Calculated properties

| crystal | symmetry | method | remark | energy of mixing from SrBiF5 and CaBiF5 in the C2/c structure [meV/atom] |
|---|---|---|---|---|
| SrCaBi2F10 | C2 | HSE | doubtful: it includes the strain energy of another functional's geometry | 2.232 |